Computed values

Zn2SiO4 (Pbca) | DD-RSH-CAM with spin-orbit coupling | calculated energy gap: 6.72 eV [measured: Zn2SiO4 (willemite, R-3): band gap = 5.4 eV]